Computed values

[r2SCAN] H-type La2Si2O7 [P-1], (010) facet: surface energy = 0.81 J/m2
[r²SCAN+rVV10] Cu2ZnGeTe4 [I-4], (211) facet: surface energy = 0.55 J/m2
[r2SCAN] CdNi2TeO6 [R3]: largest local moment = 1.62 Bohr magnetons, μ0M = 0.00 T, magnetic energy difference ΔE = E_other − EFM (lowest-energy other order) = -50 meV per magnetic atom
[band alignment in G0W0 (on r²SCAN's bands)] SnSO4 [Pnma], (100) facet (remark: about 1.7 eV more on a face of like energy; the crystal distorts in a learned potential): G0W0 conduction band offset at the most stable surface relative to rutile TiO2 = 1.58 eV
[r²SCAN+rVV10] ThSbSe [P4/nmm]: cell volume per atom = 26.6 Å³ per atom
[r2SCAN] KMgAsO4 [P21]: enthalpy of formation = -2.13 eV atom⁻¹
[r2SCAN] ruthenium niobium molybdenum oxide (RuNb8Mo3O32) [P1]: crystallographic density Dx = 4.42 g/cm3, signed distance to the hull of all other phases (positive above) = 41 meV/atom, cohesive energy Ec = 6.21 eV atom⁻¹
[r2SCAN] BaPd3Zn2 [P6/mmm], (10-10) surface: work function φ = 2.53 eV